Computed values

1. Li2BrCl (P4/mmm): WC (remark: doubtful: it includes the strain energy of another functional's geometry) ΔH$_{mix}$ relative to LiBr (Fm$\bar{3}$m) and LiCl (Fm$\bar{3}$m) 15.37 meV per atom